1. orthorhombic RuSn<sub>4</sub> (Ccce): PBEsol volumetric mass density 8.41 g/cm^3, energy above the convex hull of competing phases 62 meV/atom, DOS(E<sub>F</sub>) 0.56 per eV per atom
2. cubic K<sub>3</sub>BaNb<sub>4</sub>O<sub>12</sub> (Im-3m): r²SCAN+rVV10 volumetric mass density 5.25 g/cm^3, energy above the convex hull of competing phases 0 meV/atom, cohesive energy 6.26 eV per atom, DOS(E<sub>F</sub>) 0.15 per eV per atom
3. monoclinic MgSbF<sub>5</sub> (C2/c): r2SCAN volumetric mass density 4.02 g/cm^3, energy above the convex hull of competing phases 70 meV/atom, cohesive energy 4.23 eV per atom
4. α-CaAlF<sub>5</sub>: r²SCAN+rVV10 volumetric mass density 2.98 g/cm^3, energy above the convex hull of competing phases 15 meV/atom, cohesive energy 5.54 eV per atom
5. rhombohedral Pr<sub>5</sub>Bi<sub>4</sub>Te (R-3m): rev-vdW-DF2 volumetric mass density 8.12 g/cm^3, energy above the convex hull of competing phases 10 meV/atom, DOS(E<sub>F</sub>) 0.27 per eV per atom
6. AgCd2GaS4 (Pmn21): r2SCAN volumetric mass density 4.69 g/cm^3, energy above the convex hull of competing phases -1 meV/atom, cohesive energy 3.18 eV per atom; vs measured: density 4.7557 g/cm³ (orthorhombic, X-ray density)
7. tetragonal Mg<sub>4</sub>Ag<sub>3</sub> (I4/mmm): r2SCAN volumetric mass density 5.36 g/cm^3, energy above the convex hull of competing phases 2 meV/atom, cohesive energy 2.39 eV per atom, DOS(E<sub>F</sub>) 0.27 per eV per atom
8. tetragonal CsFe<sub>2</sub>As<sub>2</sub> (I4/mmm): r2SCAN volumetric mass density 5.39 g/cm^3, energy above the convex hull of competing phases -80 meV/atom, cohesive energy 3.56 eV per atom
9. B20 RhSn: r2SCAN volumetric mass density 10.73 g/cm^3, energy above the convex hull of competing phases 26 meV/atom, cohesive energy 4.77 eV per atom, DOS(E<sub>F</sub>) 0.22 per eV per atom
10. monoclinic La<sub>2</sub>MgFeO<sub>6</sub> (C2/m): r2SCAN volumetric mass density 6.32 g/cm^3, energy above the convex hull of competing phases -31 meV/atom, cohesive energy 6.09 eV per atom
11. wurtzite MgS (P6<sub>3</sub>mc): r2SCAN volumetric mass density 2.07 g/cm^3, energy above the convex hull of competing phases 20 meV/atom, cohesive energy 3.98 eV per atom; vs measured: MgS (Fm-3m): density 2.66 g/cm³ (calculated from X-ray cell), cohesive energy 739 kJ/mol (heats of formation)
12. triclinic Sr<sub>14</sub>Nb<sub>6</sub>O<sub>29</sub> (P1): r²SCAN+rVV10 volumetric mass density 4.95 g/cm^3, energy above the convex hull of competing phases 60 meV/atom, cohesive energy 6.23 eV per atom